Computed values

According to r2SCAN+rVV10, monolayer NbOI2 in the NbOI2-type structure (at -2% strain along the halogen-bridged axis with the other axis held, uniform polarization reversal at fixed lattice) (remark: not checked against measurements) has a switching barrier of 11.86 meV per 8-atom cell.